First-principles data

Crystal, Symmetry, System, Method, Remark, Result
diamond-cubic germanium, Fd-3m, "He diffusing interstitially, path: the lowest for long-range travel, charge 0", DFT-PBEsol, the same calculation in r2SCAN missed its lab check, "volume of migration, defined as +∂Em/∂p 2.6 Å3; biaxial strain sensitivity of the activation energy for migration, (001) plane, tension positive -13 meV/%; smallest signed change in migration barrier per unit tensile strain over all orientations, uniaxial stress along [110] -22 meV/%; maximum strain derivative of the migration barrier over orientations, uniaxial stress along [110] (tensile strain positive) 10 meV/%"
diamond cubic Si, Fd-3m, "Cr migration by the interstitial mechanism, path: the lowest for long-range travel, charge +1", DFT-HSE06, the same calculation in r2SCAN missed its lab check, "volume of migration, defined as +∂Em/∂p 5.5 Å3; biaxial strain sensitivity of the activation energy for migration, (001) plane, tension positive -42 meV/%; smallest signed change in migration barrier per unit tensile strain over all orientations, uniaxial stress along [110] -37 meV/%; maximum strain derivative of the migration barrier over orientations, uniaxial stress along [110] (tensile strain positive) -2 meV/%"
hafnium zirconate (HfZrO4), Pc, "Zn diffusing interstitially, an ordered alloy, path: the lowest for long-range travel along one line, charge 0", DFT-r2SCAN, a rival form or path lies close; not checked against measurements, "volume of migration, defined as +∂Em/∂p 4.3 Å3; biaxial strain sensitivity of the activation energy for migration, (001) plane, tension positive -151 meV/%; dE_m/dε (uniaxial stress ∥ [100], tensile ε > 0) -112 meV/%"
HfO2, Pca21, "N migration by the vacancy mechanism, path: the lowest for long-range travel along one line, on O's site, paired with a vacancy of O, charge +1", DFT-HSE06, a rival form or path lies close; not checked against measurements, "volume of migration, defined as +∂Em/∂p 2.0 Å3; biaxial strain sensitivity of the activation energy for migration, (001) plane, tension positive -269 meV/%; dE_m/dε (uniaxial stress ∥ [100], tensile ε > 0) -73 meV/%"